DFT results

With r²SCAN + Boltzmann transport, we obtain for Pd₃Be (Cmcm) (remark: this method missed its lab check) an a-axis phonon-limited resistivity at 373 K of 4.80 μΩ-cm, an electron-phonon resistivity at 373 K along [010] of 7.18 μΩ-cm, a phonon-limited electrical resistivity along c at 373 K of 9.91 μΩ-cm and an average electrical resistivity over crystal directions at 373 K, phonon scattering only of 6.68 μΩ-cm.